First-principles data

At the SevenNet-0 (machine-learned potential) level, TiSnS4 [Imma] shows a formation energy per atom of -0.84 eV/atom.
At the DFT (PBE) level, zinc-blende indium phosphide [No. 216] shows a lattice parameter a of 5.947 Å, a calculated density of 4.604 g/cm3, a mean nearest-neighbour distance of 2.575 Å and a closest atom–atom distance of 2.575 Å. Experimentally, InP (F-43m) has a = 5.869 Å (sphalerite, 298 K) and a density of 4.787 g/cm³ (300 K).
According to DFT (PBE), the (010) surface of HfZr2CN2 [Immm] (6.9 Å film) has an E_vac − EF of 2.59 eV.
At the DFT (PBEsol) level, the (010) surface of Ge5 S1 Te4 [No. 8] (8.2 Å film) shows a mean nearest-neighbour distance of 2.675 Å, a slab thickness between the outermost nuclei of 6.535 Å and a closest atom–atom distance of 2.428 Å.
At the DFT (PBEsol) level, Na₃AsS₄ (sodium thioarsenate) [No. 217] shows a lattice parameter a of 6.994 Å.
According to DFT (PBE), the (110) surface of CuAl3 [P4/mmm] (3.9 Å film) has a calculated VBM–CBM gap of 0.00 eV.
At the DFT (PBE) level, a (100) film of AgCuAl (about 8 Å thick, with Ir for the outermost Ag) shows an E_vac − EF of 4.45 eV.
At the PBE+D3(BJ) level, Zr2Se3S [Cm] shows a lattice parameter a of 13.57 Å, a unit-cell edge length b of 3.715 Å, a c-axis lattice parameter of 6.422 Å, a calculated density of 5.254 g/cm3, a mean nearest-neighbour distance of 2.618 Å and a lattice parameter β (conventional cell) of 118.2 deg.
According to PET-OMat-S (machine-learned potential), a neutral missing zinc atom (VZn) in S1 Se1 Zn2 [No. 115] (under +3% of biaxial strain in the (001) plane, 32-atom cell, from the pure elements) has a ΔEf of 3.57 eV.
At the DFT (PBEsol) level, a sheet of Bi3SbTe6 shows a VBM depth below vacuum of 5.22 eV.
According to MACE-MPA-0+D3(BJ) (machine-learned potential), a neutral missing nitrogen atom (VN) (site 2 of 8) in Ge1 N8 Si5 [No. 6] (28-atom cell, from the pure elements) has a ΔEf of 4.77 eV.
According to DFT (PBEsol), the (100) surface of PdNiGe2 [Pmn21] (3.5 Å film) has an E_surf of 1.30 J/m^2.